DFT results

1. hydroxylated (-111) face of monoclinic-phase HfO₂ bearing 2.3 terminal and 2.3 bridging OH groups per square nanometer, surface Hf atom (bonded to 7 O, and to N of the adsorbate; 1.8 Å below the adsorbate-free surface's top heavy atom) beside intact adsorbed NH, coverage 0.76 per nm²: r2SCAN on r2SCAN+rVV10 geometries ground-state partial charge on Hf from Bader analysis 2.64 e, final-state Bader charge of Hf, including the core-hole charge 2.76 e
2. HfZrO₄ (HZO) (Pc, #7), complex of F replacing O and Ti replacing Hf, polar orthorhombic phase, Hf and Zr in alternate (001) planes, charge +1, on the O site with 2 Hf at 2.04 to 2.13 Å and 1 Zr at 2.17 Å, atom: Hf with 6 O at 2.09 to 2.21 Å and 1 F at 2.11 Å, 2.1 Å from the defect: r2SCAN meta-GGA ground-state q_Bader(Hf) 2.67 e, Bader charge difference Δq of Hf (defective minus pristine crystal) 0.01 e
3. β-Ga2O3 (C2/m), Hf on Ga's site next to N on O's site, charge 0, on the O site with 4 Ga at 1.87 to 2.07 Å and the Ga site with 6 O at 1.94 to 2.07 Å, atom: Hf with 5 O at 2.01 to 2.19 Å and 1 N at 2.10 Å, part of the defect: r2SCAN meta-GGA ground-state q_Bader(Hf) 2.61 e
4. IrSi (Pnma), Hf migration by the vacancy mechanism, on Ir's site, paired with a vacancy of Ir, axes b < a < c: r2SCAN meta-GGA net atomic charge of Hf from Bader analysis, lowest-energy state 1.74 e, Hf magnetic moment in the lowest-energy configuration 0 μB, defect relaxation volume in the ground state 2.8 Å^3, minimum Hf-Si distance in the ground state 2.59 Å, minimum Hf-Ir distance in the ground state 2.73 Å
5. single Hf atom on freestanding 1T-HfSe₂ monolayer with one Se vacancy in the top Se layer, where it lands from above: r2SCAN+rVV10 Bader charge of Hf 0.75 e, μ_Hf (Hirshfeld) 0.00 μB, net magnetic moment (spin) 0.0 μB, shortest Hf-Se distance 2.57 Å, shortest Hf–Hf interatomic distance 2.93 Å
6. NbSi₂ (niobium disilicide) (P6₂22, #180), Hf diffusion by exchange with a vacancy, on Nb's site, paired with a vacancy of Nb: r2SCAN meta-GGA net atomic charge of Hf from Bader analysis, lowest-energy state 1.38 e, Hf magnetic moment in the lowest-energy configuration 0 μB, defect relaxation volume in the ground state -0.7 Å^3, minimum Hf-Si distance in the ground state 2.64 Å, minimum Hf-Nb distance in the ground state 3.22 Å
7. o-phase Hf₀.₅Zr₀.₅O₂ MIM stack with TiN(111) as both electrodes, Hf atom (bonded to 4 O at 2.00 to 2.17 Å, 1 H at 2.24 Å and 1 Ti at 2.96 Å; bonded to the added H; 2.8 Å into the orthorhombic Hf0.5Zr0.5O2 from the electrode's outer plane that the polarization points away from) at interstitial H (1.8 Å into the orthorhombic Hf0.5Zr0.5O2 from the electrode's outer plane that the polarization points away from) in a stack: r2SCAN meta-GGA (remark: one small model of the interface; the stack's own moments are left out) Bader partial charge q of hafnium (ground state) 1.96 e, number of electrons gained by the core-ionized atom in bands within ~1 eV of EF 0.39
8. amorphous Al2O3 with 7.2 OH per nm², Hf atom (bonded to 4 O, and to 3 O of the surface) of intact adsorbed Hf(OiPr)4, coverage 0.45 per nm²: r2SCAN on r2SCAN+rVV10 geometries (remark: one small patch, and a learned potential made the glass; the surface is metastable, as it has a lower form) ground-state partial charge on Hf from Bader analysis 2.64 e, final-state Bader charge of Hf, including the core-hole charge 2.77 e, Bader electrons gained by the adsorbate upon core-hole creation (overestimates the charge transfer) 0.19
9. bare (100)-oriented germanium surface with asymmetric dimers in a primitive (2×2) pattern, Hf atom (bonded to 4 I, and to Ge of the surface) of intact adsorbed HfI4, coverage 0.78 per nm²: r2SCAN on r2SCAN+rVV10 geometries ground-state partial charge on Hf from Bader analysis 1.85 e
10. TaC (tantalum monocarbide) (Fm-3m, #225), Hf diffusion by exchange with a vacancy, on Ta's site, paired with a vacancy of Ta: r2SCAN meta-GGA net Bader charge of the Hf atom in the transition state 1.99 e, magnetic moment of Hf at the transition state 0 μB, saddle-point relaxation volume 6.0 Å^3, closest Hf-C contact in the saddle-point configuration 2.00 Å
11. bare, unpassivated (10-10) AlN, Hf atom (in C9H17HfN2; bonded to 2 N and 5 C, and to 2 N of the surface) of reacted HfCp(NMe2)3 (split into C9H17HfN2 (on Al and N) and C2H6N (on Al)), coverage 0.59 per nm²: r2SCAN on r2SCAN+rVV10 geometries (remark: other products may be lower) ground-state partial charge on Hf from Bader analysis 2.29 e
12. α-quartz silicon dioxide (P3₂21, #154), complex of Hf replacing Si and interstitial K, charge +1, atom: Hf with 4 O at 1.91 to 1.97 Å, part of the defect: r2SCAN meta-GGA ground-state q_Bader(Hf) 2.60 e